First-principles data

1. PtPdSi2 (Pmc21): DFT (PBE) density of states within about 0.2 eV of the Fermi energy 0.276 states/eV per atom
2. Cd2ZnSeTe2 (P3m1): PBE0@PBE calculated lowest direct band-gap energy E_dir 1.544 eV
3. InGaAl2O6 (R3): DFT (LDA) enthalpy of formation -2.70 eV/atom
4. Nb6SiAs (Pm-3): MACE-MPA-0 (machine-learned potential) B0 188 GPa
5. ordered Sn0.25Si0.75 (P3m1), on the lattice of GeSi3: DFT (PBEsol) density of states within about 0.2 eV of the Fermi energy 0.140 states/eV per atom
6. Mo3Ta (R-3m): DFT (PBEsol) crystal density 12.28 g/cm^3, average nearest-neighbor distance ⟨dNN⟩ 2.736 Å, lattice constant a 8.928 Å, cell length c 2.755 Å, average nearest-neighbor distance at the 8-coordinate Ta site 2.741 Å
7. Ni2CoSi6 (I4/mmm), -0.5% biaxial strain in the (110) plane: DFT (PBE) (110) out-of-plane strain 0.561 %
8. Si2CGe (Pm): PBE+D3 density of states within about 0.2 eV of the Fermi energy 0.068 states/eV per atom
9. ordered PtGe0.5Si0.5 (Pmc21), +0.8% uniaxial strain along [100]: DFT (PBEsol) longest Pt bond length in the first coordination shell 2.942 Å, average strain perpendicular to the loading direction -0.302 %
10. Sn2Ag5Nb (Pmm2): DFT (PBEsol) volume 18.3 A^3/atom
11. MnCdS2 (Cm), -2.4% uniaxial strain along [010]: DFT (PBE) max. atomic spin moment ms 4.001 μB
12. Cd6Se5Te (Cm), +1.6% biaxial strain in the (100) plane, other dimensions held: DFT (LDA) calculated lowest direct band-gap energy E_dir 0.216 eV
13. δ-hafnium nitride: PW91 density of states within about 0.4 eV of the Fermi energy 0.288 states/eV per atom
14. Al3IrRu4NbTi (Amm2), -2.25% biaxial strain in the (100) plane, other dimensions held: DFT (r2SCAN) average nearest-neighbor distance ⟨dNN⟩ 2.529 Å, distance from titanium to the closest atom in its first coordination shell 2.471 Å, longest Ti bond length in the first coordination shell 3.178 Å
15. zirconium silicate (ZrSiO4) (Cmmm): DFT (PBEsol) relative permittivity εr (electronic contribution, averaged over directions) 4.587, static refractive index n(0) averaged over directions 2.142 [observed: ZrSiO4 (phase not stated): electronic permittivity 3.8 (refractive index squared); ZrSiO4 (zircon, I41/amd): refractive index 1.92 (visible light)]
16. ordered Ta0.5Nb0.5SbO5 (Pm): DFT (r2SCAN) hole effective mass (harmonic mean over directions) 1.764 m₀
17. Ga3AsSb2 (Imm2), +1.6% biaxial strain in the (001) plane: MACE-MPA-0 (machine-learned potential) elastic strain energy 2.885 meV atom⁻¹, average in-plane stress (tensile positive) 1.032 GPa
18. InNa2ClBr2 (P3m1): PET-MAD-S 1.6 (machine-learned potential) enthalpy of formation -1.57 eV/atom
19. ordered In0.5Al0.5GaS3 (Cm): DFT (PBEsol) average first-shell bond length around the S site 2.406 Å
20. KNbO3 (Amm2): GW (G0W0@PBE) calculated E_gap 3.23 eV
21. ordered In0.625Ga0.125Al0.25N (Cm), -1.2% biaxial strain in the (001) plane: DFT (PBEsol) hole effective mass (harmonic mean over directions) 0.273 m₀, elastic strain energy 3.347 meV atom⁻¹, average in-plane stress (tensile positive) -3.192 GPa
22. TaSnSe4 (P2/m), +1.5% uniaxial strain along [001]: PBE+D3(BJ) volume 24.3 A^3/atom
23. NiCo2PtB4 (Pm), on the lattice of FeCo2NiB4: DFT (LDA) density of states within about 0.2 eV of the Fermi energy 0.474 states/eV per atom
24. ordered Sn0.5Ge0.5O2 (P-421m): GLLB-SC calculated lowest direct band-gap energy E_dir 2.458 eV